DFT results

We ran revTPSS on the titanium chromium silicide Ti₃Cr₃Si₂ (No. 155) (remark: doubtful: it includes the strain energy of another functional's geometry) and found that its formation energy referenced to the Pm3̄n phases of Ti₃Si and Cr₃Si is 46.09 meV/atom.

We ran r2SCAN on the titanium chromium silicide TiCr₅Si₂ (No. 115) (remark: doubtful) and found that its formation energy referenced to the Pm3̄n phases of Ti₃Si and Cr₃Si is -1.058 meV/atom.